First-principles data

Crystal, Space group, Case, Theory, Median group velocity of heat-carrying phonons along the direction of highest thermal conductivity [km/s], Median relaxation time τ of the heat carriers in the direction of maximum thermal conductivity [ps]
Ga2S3, No. 8, temperature: 300 K, r2SCAN+rVV10, 2.1, 18
As2SeS2, No. 14, temperature: 300 K, r2SCAN+rVV10, 1.6, 15
La3NS3, No. 62, temperature: 600 K, r²SCAN, 1.6, 2.8
CsYCdSe3, Cmcm, at 300 K, r2SCAN+rVV10, 1.3, 7.9